{"formula": "low-density amorphous InGaZnO4 (5.24 g/cm³)", "case": "Ga atom (bonded to 4 O; 3.58 Å from the defect) at interstitial H (charge -1; as a hydroxyl; nearest metals Zn at 2.7 Å, In at 2.7 Å, Ga at 3.0 Å, Ga at 3.1 Å and In at 3.2 Å)", "xc": "HSE06 on r2SCAN geometries", "remark": "such values missed their lab check; a learned potential made the glass; metals trap two of the electrons, and in HSE06 such forms are almost never as stable as charge +1; includes a lasting rearrangement of the glass; the sign means little, as η is near 1", "⁷¹Ga C_Q [MHz]": -18.7}